{"formula": "Zr6PtSb2", "sg": "P31m", "xc": "DFT (r2SCAN)", "electronic DOS in a window of about ±0.4 eV centered on the Fermi energy [states/eV per atom]": 0.659}